Simulation summary

Hf2MgN3 [P-3m1, #164] was studied in r2SCAN, from the optical spectrum, where its Drude plasma frequency equals 4.65 eV.
Within r2SCAN, from the optical spectrum, LaSnF [P4/nmm] is found to have a Drude plasma frequency of 4.12 eV.